Computed values

the reaction PF* → F* + P* on Ni/Si-terminated NiSi(111) / rev-vdW-DF2 / F-P bond length in the transition state (breaking bond) 1.77 Å / ν‡ (magnitude of the imaginary frequency, fixed slab) 109 cm⁻¹ / Q_ads^TS (Bader, net) -0.98 e / zero-point vibrational energy correction to the forward reaction barrier -0.02 eV
surface reaction PF(ads) → F(ads) + P(ads) on Co/Si-terminated CoSi(100) / rev-vdW-DF2 / F-P bond length in the transition state (breaking bond) 1.81 Å / ν‡ (magnitude of the imaginary frequency, fixed slab) 130 cm⁻¹ / Q_ads^TS (Bader, net) -0.42 e / zero-point vibrational energy correction to the forward reaction barrier -0.02 eV